Calculated properties

H-terminated Si(100)-(2×1) with one H per dimer atom, reaction Si-H* + SiPh(OMe)3 → Si-SiPh(OMe)2* + MeOH (ligand exchange on a hydrogen-ended surface), 1.18 nm² slab cell
functional: ωB97M-V//r2SCAN+rVV10
remark: not checked against measurements
E_ads of the unreacted molecule (negative = bound): -0.64 eV
reaction energy ΔE, separated reactants → separated products: 0.53 eV
reaction energy from separated reactants to adsorbed products, before desorption: 0.17 eV
energy needed to release the adsorbed product into the gas phase: 0.35 eV

OH-terminated α-cristobalite SiO2(101) with 4.9 OH nm⁻² as single silanols, reaction O-H* + Si2H6 → O-SiH2(SiH3)* + H2 (first ligand exchange), periodic cell with a 1.63 nm² cross section
functional: HSE06-D3(BJ)//r2SCAN+rVV10
remark: not checked against measurements
binding energy of the reactant to the surface (negative if bound): -0.43 eV
overall reaction energy ΔE (isolated reactants → isolated products): -0.93 eV
reaction energy from isolated reactants to adsorbed products (before desorption): -1.01 eV
energy change on desorption of the product molecule (adsorbed → gas): 0.08 eV